First-principles data

formula & symmetry & functional & remark & result \\
\hline
PuCoAl & P$\bar{6}$2m, no. 189 & PBEsol & doubtful & electronic density of states near the Fermi level (within about 0.4 eV) 2.125 states/eV per atom; spin polarisation near the Fermi level 66.30 %; maximum site-projected spin moment 4.462 μB \\
CaCuAs & P$\bar{6}$m2, no. 187 & PBEsol+U & - & electronic density of states near the Fermi level (within about 0.4 eV) 0.219 states/eV per atom \\